Simulation summary

Task: estimate the HISS result for MoCu5 (space group P-62m).
Answer: density of states within about 0.2 eV of the Fermi level 0.391 states/eV per atom

Task: estimate the r2SCAN result for TaCo (space group P4/mmm, No. 123) (in the unit cell of TaPd).
Answer: net magnetic moment 0.65 μB/atom

Q: What does evGW0@r2SCAN give for Bi3NbO7 (space group C2221, No. 20) ((010) biaxial strain, ε_∥ = +2.4%, ε_⊥ = 0)?
A: The calculated smallest direct gap is 3.107 eV.

Q: What does r2SCAN+D3(BJ) give for Al2SeS (space group P-3m1)?
A: The density is 2.951 g/cm³, the mean distance to the nearest neighbour is 2.373 Å, the lattice constant a is 3.646 Å, the lattice constant c is 16.13 Å and the mean distance from the Al site to its 4 nearest neighbours is 2.423 Å.

Q: What does PET-OMat-S (machine-learned potential) give for NdMnOTe2 (space group C2/m) (remark: without LO-TO splitting)?
A: The highest zone-center phonon frequency is 390 cm-1.

Task: estimate the HSEsol result for CsNa2P (space group Fm-3m).
Answer: calculated band gap 1.53 eV

Q: What does r2SCAN give for Zr6FeZn5 (space group Immm, No. 71)?
A: The net magnetic moment is 0.02 μB/atom.

Q: What does HSE06 give for Gd3Si7 (space group Cmmm)?
A: The calculated band gap is 0.00 eV.

Q: What does PET-MAD-S 1.6 (machine-learned potential) give for TaW2Ru (space group Fm-3m, No. 225)?
A: The volume is 15.7 Å³/atom.

Q: What does PBEsol give for V (space group Im-3m, No. 229)?
A: The density of states within about 0.2 eV of the Fermi level is 1.742 states/eV per atom and the mean Fermi velocity is 4.067 10⁵ m/s.

Q: What does MS0 give for Ca2AuO2Cl (space group R-3m, No. 166)?
A: The formation energy is -2.28 eV/atom.

Task: estimate the PBEsol result for Pt2Ru2GeSi3 (space group Pm).
Answer: density of states within about 0.2 eV of the Fermi level 0.128 states/eV per atom

Q: What does r2SCAN+rVV10 give for CrAsS4 (space group C2/m, No. 12) (starting from C2/m structure 2)?
A: The shortest distance from Cr to another atom is 2.371 Å.

Q: What does r2SCAN give for Ca2Rh3Zn (space group R-3m, No. 166)?
A: The formation energy is -0.50 eV/atom.

Q: What does HSE06+D3(BJ) give for Er2CCl2 (space group P-3m1, No. 164)?
A: The volume is 20.5 Å³/atom.

Q: What does MACE-MPA-0+D3(BJ) (machine-learned potential) give for Cd2AlIn3Se8 (space group R-3m)?
A: The lowest optical phonon at the zone centre (negative if imaginary) is 29.44 cm⁻¹.

Task: estimate the LDA result for CsGaCl3 (space group Pm-3m, No. 221) (initialized in Pm-3m symmetry).
Answer: density of states within about 0.2 eV of the Fermi level 0.170 states/eV per atom

Task: estimate the DD-r2SCANH result for Pb2ScBiO6 (space group Fm-3m, No. 225).
Answer: calculated smallest direct gap 3.919 eV

Q: What does r2SCAN give for PtNi15 (space group P-6m2, No. 187)?
A: The net magnetic moment is 0.74 μB/atom.

Task: estimate the r2SCAN+D3(BJ) result for C9H7Sb3 (space group P-1, No. 2).
Answer: formation energy 0.36 eV/atom

Task: estimate the PBEsol result for ordered Cd0.4Zn0.6Se (space group I-4m2, No. 119).
Answer: mean electron effective mass 0.07 m_e

Task: estimate the PET-OMat-S (machine-learned potential) result for InTi4NiSe8 (space group F-43m, No. 216).
Answer: volume 22.0 Å³/atom

Q: What does r2SCAN give for IrInF6 (space group R-3m)?
A: The elastic constant C11 is 9.56 GPa, the elastic constant C12 is 3.56 GPa, the elastic constant C13 is 11.42 GPa, the elastic constant C33 is 192.2 GPa and the elastic constant C44 is 4.76 GPa.

Task: estimate the r2SCAN result for Mo3Ge (space group P63/mmc).
Answer: density of states within about 0.2 eV of the Fermi level 0.578 states/eV per atom